Compound	Theory	Remark	Calculated Eg [eV]
the Σ9 (771)/(-5-57)[1-10] asymmetric tilt grain boundary in diamond-cubic Ge	HSE06	from thin grains and few k-points, so it can be tenths of an eV off; the two grains' band edges are offset, which narrows the gap; a lower structure may exist	0.00